First-principles data

β-silicon nitride [P63/m], silicon-site iron, charge -2, spin 2, about Cs symmetry, nucleus: Fe with 4 N at 1.95 to 1.97 Å, part of the defect and with the most spin / PBEsol on HSE06 geometries (remark: transition-metal guests' couplings missed their lab check; the orbital term is left out, and may be large) / isotropic hyperfine constant a of iron-57: -11.9 MHz / ⁵⁷Fe dipolar hyperfine parameter A_dip (A∥ = A_iso + 2A_dip): -4.74 MHz
Mo(110), with half a layer of O in threefold hollows (2×1), surface O atom (bonded to 3 Mo, and to Si of the adsorbate; 0.3 Å above the adsorbate-free surface's top heavy atom) beside reacted SiMe3Cl (split into C3H9Si (on O) and Cl (on Mo)), coverage 0.89 per nm² / PBEsol ΔSCF on r²SCAN+rVV10 geometries (remark: its lab check passed, but had no case like this; other products may be lower) / O 1s BE (vs. EF, one-point calibration to experiment): 531.49 eV
amorphous phase of In-Ga-Zn-O with 3:2:1 cation stoichiometry, In atom (neighbours O at 2.06, 2.08, 2.18 and 2.36 Å; H at 1.73 Å; nearest metal Zn at 2.93 Å; 1.73 Å from the defect) at an O vacancy holding two H (charge 0; as two H on metals; the missing O was bonded to 2 In and 1 Zn; nearest metals In at 2.0 Å, Zn at 2.3 Å, In at 2.4 Å, Ga at 2.8 Å and Ga at 3.4 Å) / DFT (r2SCAN) (remark: not checked against measurements; a learned potential made the glass; with the core hole its sign may differ) / initial-state In 1s core-level binding energy shift relative to the In average in the defect-free film: 0.01 eV / initial-state ΔBE(In 1s) vs. the same atom without the defect: 0.40 eV
scission by aqueous OH⁻ of the Hf–N bond in a Hf(OH)3-NHHf(OH)3 cluster modeling the oxidized surface of hafnium nitride, hydrolytic pathway, 1 M etchant, 3 added explicit waters / LC-ωPBE-D3(BJ)/SMD//B3LYP-D4 (remark: this method missed its lab check; includes the metal's uptake of water; the metal may hold too few waters; forms with a further bridge, which can be much lower, were left out) / reactant-complex free energy at 25 °C, referenced to the free reactants: -175.9 kJ/mol / Gibbs energy of the activated complex for hafnium–nitrogen bond rupture minus that of the isolated reactants at 25 °C: -127.7 kJ/mol / G(product complex) − G(separated reactants) at 25 °C: -200.3 kJ/mol
HfO2 (polar orthorhombic, No. 29) doped with V on 3.12% of cation sites and N on 1.56% of anion sites, relaxed lattice parameters and positions (zero stress), one Hf31VO63N SQS, no configurational averaging / r²SCAN+rVV10 / cell volume normalised by the number of cation sites: 33.04 Å³ / mean anion polar displacement (fluorite reference): 0.279 Å
amorphous InGaZnO4, Ga atom (with a share of the trapped electrons; neighbours O at 1.89, 1.90 and 1.95 Å; nearest metal Zn at 2.42 Å; 1.75 Å from the defect) at an O vacancy (charge 0; the missing O was bonded to 1 In, 1 Ga and 1 Zn; nearest metals Zn at 1.7 Å, Ga at 1.7 Å, In at 2.5 Å, Ga at 2.6 Å and In at 2.9 Å) / HSE06 on r²SCAN geometries (remark: such values missed their lab check; a learned potential made the glass; includes a lasting rearrangement of the glass; the sign means little, as η is near 1) / ⁷¹Ga QCC (C_Q): -17.6 MHz / EFG asymmetry parameter η: 0.97
wurtzite AlN [P63mc], vacancy of Al next to a vacancy of N, charge +3, spin 3/2, about Cs symmetry, nucleus: Al with 4 N at 1.87 to 1.89 Å, 1.89 Å from the atom with the most spin, mean of 2 alike, the higher in isotropic coupling's size of 2 such / r²SCAN on HSE06 geometries (remark: a state with opposed spins is lower; the ground state is unsure) / ²⁷Al quadrupolar coupling constant: 3.91 MHz / net spin within the atom's Voronoi cell: -0.003 electrons
a-TiO2 slab with 4.1 surface OH per nm², tetrakis(dimethylamido)hafnium adsorbed on a full inhibitor layer of acetic acid (bound by AcOH + OH* → C2H3O2* + H2O; 4.1 per nm²), less one molecule per cell,, 1.46 nm² supercell / transition-state theory on HSE06-D3(BJ)//r²SCAN+rVV10 (remark: not checked against measurements; one patch of a glass that a learned potential made; with estimated vibrations) / log10(k_des/s⁻¹) for molecular desorption at 150 °C: 10.4 / log10(k_des/s⁻¹) for molecular desorption at 250 °C: 12.8
SiO2/Si(001) interface (model 4), Si dangling bond (backed by three Si, a model of the Pb1 centre) near the interface, 0.8 Å deep in the Si from interface 2, EF = Ev(Si), H2-molecule reservoir / HISS (remark: one site in one model; not checked against measurements) / defect formation energy at charge +1, measured from the H-passivated configuration of the site: 1.13 eV / defect formation energy at charge 0, measured from the H-passivated configuration of the site: 1.15 eV / defect formation energy at charge -1, measured from the H-passivated configuration of the site: 2.51 eV
bare W(110), reaction HfCp(NMe2)3 → C11H22HfN3* + H* (by C-H scission; HfCp(NMe2)3 = (cyclopentadienyl)tris(dimethylamido)hafnium) at a full inhibitor layer of C6H6 (bound by C6H6 → C6H5* + ½ H2; 2.7 per nm²), less one molecule per cell,, 1.48 nm² cell / rev-vdW-DF2//r²SCAN+rVV10 (remark: not checked against measurements) / ETS − E(separated reactants): -0.50 eV / activation barrier relative to the adsorbed state: 1.27 eV / transition-state energy difference between the inhibited and uninhibited surfaces (inhibited − uninhibited, each at its best site): 2.17 eV / ΔEr for forming the adsorbed products from the non-interacting reactants: -1.62 eV
gas-phase dissociative electron attachment e⁻ + BMe2Cl → BMeCl⁻ + CH3 / ωB97M-V//ωB97X-D3(BJ) (remark: not checked against measurements) / minimum energy thermochemically required for the reaction at 0 K: 3.87 eV
gaseous MoCp2(NH2)⁻, anion of: amidobis(cyclopentadienyl)molybdenum / ωB97M-V//ωB97X-D3(BJ) / spin multiplicity of the lowest electronic state: 1
amorphous phase of In-Ga-Zn-O with 2:2:1 cation stoichiometry, O atom (bonded to 1 In and 2 Ga at 1.84 to 2.27 Å), undefected host, quenched structure no. 6 / DFT (r2SCAN) (remark: such values missed their lab check; a learned potential made the glass) / C_Q (e²qQ/h) of ¹⁷O: 5.32 MHz / EFG asymmetry parameter η: 0.62
C1-structure CoSi2(111) with Si termination and one H adatom per simulation cell, as-cut spacing of 0.77 Å from the top layer to the (Co) layer below, A = 147 Å² per surface cell / DFT (r2SCAN) (remark: not checked against measurements) / k∥-conserving fraction of electron reflection: 0.94 / proportion of electrons scattered into another band on reflection: 0.48
substitutional S at the W site in a freestanding 2H-WS2 monolayer under a compressive biaxial strain of 2% / r²SCAN+rVV10+SOC (remark: such values missed their lab check) / (+/0) CTL above the VBM: -0.12 eV / donor ionization energy (+/0): 1.88 eV / Fermi-level position of the +1/0 charge-state transition, with the vacuum level as zero: -5.78 eV / acceptor ionization energy (0/−): 1.18 eV / (0/−) CTL below the CBM: 0.58 eV / Fermi-level position of the 0/-1 charge-state transition, with the vacuum level as zero: -4.47 eV
the reaction CH2CHCH* → CHCHCH* + H* on Si-terminated MnP-type RhSi(011) (axes b < a < c) / r²SCAN+rVV10//rev-vdW-DF2 (remark: the same calculation in rev-vdW-DF2 missed its lab check) / barrier height from the adsorbed reactant to the transition state: 0.74 eV
SiH4 on GaN(0001) with the top Ga atoms 75% OH- and 25% H2O-covered, adsorbed as the whole molecule, 0.95 per square nanometre / r²SCAN+rVV10 (remark: not checked against measurements; the slab has an unscreened polarization field; the surface is metastable, as it has a lower form; at best metastable, as a reacted form is lower in r2SCAN+rVV10) / E_slab+ads − E_slab − E_ads,free: -0.21 eV
dimolybdenum carbide (Mo2C) [Pbcn], copper diffusion via vacancies, on the Mo site, paired with a V_Mo, axes a < c < b, rich limits from the pure elements or spontaneous vacancy formation, competing phases ignored / DFT (r2SCAN) (remark: this method missed its lab check; diffusion in real samples may be far faster) / Mo-rich activation energy for diffusion via equilibrium vacancies: 5.03 eV / C-rich activation energy for diffusion via equilibrium vacancies: 4.78 eV
HfCl4 adsorbed on chlorinated α-Al2O3(0001), with 5.1 terminal Cl and 5.1 bridging OH per nm², adsorbed as the whole molecule, 0.73 per square nanometre / rev-vdW-DF2//r²SCAN+rVV10 (remark: not checked against measurements) / E_slab+ads − E_slab − E_ads,free: -0.22 eV
bare Ru(0001), reaction Ru(tmm)(CO)3 → Ru(tmm)(CO)3* (between the inhibitors; Ru(tmm)(CO)3 = tricarbonyl(trimethylenemethane)ruthenium) at a full inhibitor layer of (dimethylamino)trimethylsilane (bound by SiMe3(NMe2) → SiC5H14N* + ½ H2; 1.9 per nm²), 1.57 nm² cell, gas at 10 Pa / transition-state theory on optB88-vdW//r²SCAN+rVV10 (remark: not checked against measurements; from a constrained structure, not a true saddle; the inhibitors move aside, over an unknown barrier; the top may be a constrained point on the way into the layer; with estimated vibrations) / base-10 logarithm of the unimolecular rate constant from the adsorbed state in s⁻¹ at 250 °C: 1.0
(110) rs-SrO/rs-BaO SL, 2 and 2 cation planes in turn, stress-free, space group Pmmn, pseudocubic axes a ≤ b / r²SCAN+rVV10 (remark: this method missed its lab check) / polar soft-mode frequency ωSM along a: 72 cm-1 / soft-mode frequency along the b axis: 72 cm-1 / soft-mode frequency (E ∥ c): 141 cm-1 / fraction of the a-axis ionic permittivity due to the soft mode: 0.22 / soft-mode fraction of the ionic dielectric constant along b: 0.22 / ratio of the soft-mode dielectric strength to the ionic permittivity along c: 0.86
Ag replacing one Pd atom in isolated 1L pentagonal PdSe2 / hybrid DFT (HSE06) (remark: a hybrid suits the metal reservoir poorly; a lower bound, as the guest's own compounds aren't counted; not checked against measurements) / formation energy of the neutral defect under Se-rich conditions, with μ_Ag referenced to fcc Ag: 0.30 eV / formation energy of the neutral defect under Pd-rich conditions, with μ_Ag referenced to fcc Ag: 1.60 eV
the aqueous cleavage of the Si-N bond of Si(CH3)3-NHSiH3 (a cluster model of SiCN) by H3PO4, 3 further explicit waters, etchant at 1 mol/L, direct path with no adduct / PBE0-D3(BJ)/SMD//B3LYP-D4 (remark: this method missed its lab check; ωB97M-V's Si-N barriers are far below those from measured etch rates) / largest free energy barrier at 25 °C measured from the reactants or any preceding minimum: 50.0 kJ/mol / log10 of the Eyring rate constant per bond (s⁻¹) at 25 °C and 1 M etchant: 4.0
gas-phase reaction CoCp(CO)(py) → CoCp(CO) + pyridine, py: pyridine / r²SCAN-D4//PBE0-D3(BJ) (remark: this method missed its lab check; a ground state's spin is unsure) / bond-breaking enthalpy at 298 K: 63.2 kJ/mol